The band of the antisymmetric C-H stretch of CH3 bonded to N (the lower in wavenumber of 2 such; 5 modes per cell) at the reacting site after the step Hf-O-H* + Zr(NMe2)4 → Hf-O-Zr(NMe2)3* + HNMe2 (earlier: HfCl4 binds at O-H and loses Cl as HCl, then H2O replaces the grafted group's Cl with OH, releasing HCl (three times)) on OH-terminated α-cristobalite SiO2(101) with 4.9 single Si-OH groups per nm² (cell area 1.6 nm²) was studied in r2SCAN+rVV10 (remark: such values missed their lab check in r2SCAN+rVV10; the product may have lower forms), where its harmonic freq. (intensity-weighted avg.) equals 2975 1/cm, its anharmonic vibrational frequency in the Morse approximation equals 2843 1/cm and its ω_harm (D in place of H) equals 2202 1/cm.